First-principles data

When the 180° domain wall on (100) in polar orthorhombic (Pca21) Hf0.5Zr0.5O2 (with the tetragonal pattern kept and the polar layers shifted by half a cell, cations ordered in planes that alternate along a) is calculated with DFT-PBEsol (remark: not checked against measurements; the cell's two walls may interact), the domain-wall energy is 403.6 mJ/m² and the barrier to translate the whole wall by one step with each O remaining in its original cation tetrahedron is 14.0 mJ/m².

When the 180° DW on (101̄0) in wurtzite-type ZnSe (zigzag domain wall with the IDB* atomic structure) is calculated with RPA@r2SCAN on r2SCAN+rVV10 geometries (remark: not checked against measurements; in a short cell, with convergence untested), the domain-wall energy is 150 mJ/m² and the domain-wall migration barrier per unit area is 234.0 mJ/m².